Q: What does PBE give for NbMo (space group Cmmm)?
A: The average DOS within approximately ±0.2 eV of the Fermi level is 0.633 states/eV per atom and the average Fermi velocity is 7.431 10⁵ m/s.

Q: What does PBEsol give for aluminum nitride(10$\bar{1}$0) (10.8 Å thick)?
A: The VBM depth below vacuum is 5.71 eV.
In the lab, AlN (P63mc) shows an ionisation energy of 9.5 eV (air-exposed epitaxial film, unchanged after sputter and anneal, synchrotron ARUPS).

Task: estimate the PET-MAD-S 1.6+D3(BJ) (machine-learned potential) result for In$_5$P$_3$As$_2$ (space group R3m).
Answer: B$_0$ 63 GPa

Q: What does SCAN give for MnSbSe2I (space group C2/m)?
A: The maximum local spin moment is 4.401 Bohr magnetons.